Computed values

At the GW (G0W0 from PBE) level, CsCuO (Cmcm) shows a theoretical energy band gap of 1.54 eV.
According to PBEsol, TaW$_2$Ge$_3$Si$_3$ (Cm) has a density ρ of 10.86 g/cm^3, an average nearest-neighbour interatomic distance of 2.630 Å, a unit-cell parameter a of 12.73 Å, a b of 3.268 Å, a unit-cell parameter c of 8.092 Å and a β angle of the conventional unit cell of 129.4 deg.
According to PBE+D3(BJ), W$_2$MoS$_4$Se$_2$ (P3m1) (uniaxially strained by +1% along [0001]) has a volume of 18.3 Å³/atom.
According to rVV10, ZnSnO$_2$ (P4mm) has a volume of 17.4 Å³/atom.
At the PBE level, Pb2Mn2PAs (Pmm2) shows a density ρ of 8.279 g/cm^3, an average nearest-neighbour interatomic distance of 2.656 Å, a unit-cell parameter a of 4.070 Å, a b of 4.073 Å and an average distance from the Pb site to its 13 nearest neighbors of 3.427 Å.
Measurements on Y2O3 (Ia-3) find a band gap of 5.5 eV. At the HSE06 level, A-type Y2O3 (P-3m1) shows a theoretical lowest direct bandgap of 5.911 eV.
At the PBEsol+D3 level, Si$_2$CGe (Pmm2) shows a volume of 15.4 Å³/atom.
According to CHGNet 0.3.0+D3(BJ) (machine-learned potential), Al$_4$SbAs$_3$ (P-43m) (uniaxially strained by -1.5% along [001]) has a strain energy per atom of 0.164 meV atom⁻¹ and an applied uniaxial stress (σ > 0 for tension) of -0.092 GPa.